DFT results

a Ge dangling bond (backed by three Ge) near the interface of GeO2 on Ge(111), 1.0 Å into the Ge from interface 1, total charge 0, reaction: Ge• + H2 → Ge-H + H by DFT-HSE06 (remark: one path at one site in one model; the released atom ends up bonded, not free; may include a change elsewhere in the stack; not checked against measurements) -> transition-state energy, E_TS, with the bare neutral dangling bond and H2 in the gas phase as the energy zero 1.48 eV, relative energy of the final state (zero: separated neutral dangling bond and H2 gas molecule) 0.52 eV